Simulation summary

formula	symmetry	case	theory	remark	electron affinity χ [eV]
(010)-oriented Si₅C₃ surface	Cm	film 6.4 angstroms in thickness	vdW-DF-C09	-	4.72
(001)-oriented yttrium niobate surface	P2₁	film 15.8 angstroms in thickness	GGA-PBEsol	doubtful	1.15
LuF3	P-3m1	(10-10) surface, 6.6 Å film	GGA-PBEsol	-	1.98
(112̄0)-oriented Hg₂SSe surface	P3m1	film 4.3 angstroms in thickness	GGA-PBE	-	3.99
(101̄0)-oriented YAl₂N₃ surface	P3̄m1	film 13.4 angstroms in thickness	HSEsol	-	1.71
InGa₃Te₂SeS	-	2D sheet	PBE+D3(BJ)	doubtful	4.22
(010)-oriented beta-silver telluride surface	-	film 4.4 angstroms in thickness	LDA	-	4.21
(110)-oriented zinc-blende cadmium oxide surface	-	film 7.2 angstroms in thickness	HSE06+D3(BJ)	-	4.80